First-principles data

With r2SCAN meta-GGA, we obtain for the (100) surface of SrCuV2O7 [Pnma] (ending in Sr over 2 O) a surface energy of 0.5 J/m2. With r2SCAN+rVV10 with HSE06 band edges, we obtain for Sn_In in tetragonal AgCuInGaTe₄ [I4̄] a transition level above valence band (+1/0) of 0.68 eV, a transition level below conduction band (+1/0) of 0.43 eV, a transition level above valence band (0/-1) of 1.01 eV and a transition level below conduction band (0/-1) of 0.09 eV.